Crystal, Space group, System, Theory, Remark, Electron band mass [m₀]
Sn2Mg2GeO8, C2, -, MS2, -, 0.31
Zr3SSe5, Cm, -, r2SCAN+D3(BJ), doubtful, 0.54
V2Sr2BaO8, R3m, -, PBEsol, -, 1.96
BaCdTiSe4, P21/m, -, r2SCAN, doubtful, 1.67
Ru4Sb3AsS4, P1, -, PBEsol, -, 0.79
GaS2, P-1, "2D sheet, number of layers: 2", vdW-DF-cx, -, 0.36
Sr4Pb4S4Te3Se, R3m, -, WC, -, 0.21
Fr5Br4I, Immm, -, PBEsol, -, 0.32
lithium metagermanate, Imm2, -, PBEsol, -, 0.47
Na2KCsTe2, P-3m1, -, PBEsol, -, 0.21
Ca4Pb6As6O24BrCl, P-3, -, PBEsol, -, 1.00
CrTe2I, C2/m, -, r2SCAN+D3(BJ), -, 0.47
ZrSnS4, Pmn21, "sheet, 1 layer", HSE06, -, 0.31
silver gallium sulfide, Pna2_1, -, AK13, -, 0.32
AlGaMgSe2S2, C2, -, r2SCAN, -, 0.28
SnPb2SSe2, P-3m1, -, r2SCAN, doubtful: the gap is so narrow that the bands may be inverted, 0.12